First-principles data

crystal  space group  case  functional  Ar self-force constant along the softest principal axis [eV/Å²]  on-site force constant of Ar along the intermediate principal axis [eV/Å²]  on-site force constant of Ar along the stiffest direction [eV/Å²]
C  Fd-3m  interstitial Ar, neutral  r²SCAN  20.3  58.3  82.9